DFT results

- Ni10Zn3Si3 (space group Amm2, orthorhombic), +0.75% biaxial strain in the (010) plane: MACE-MPA-0 (machine-learned potential) volume 11.4 Å³/atom
- CdMnBi2 (space group P4/nmm): GGA-PBE (remark: not the ground state) net magnetic moment 0.88 μB/atom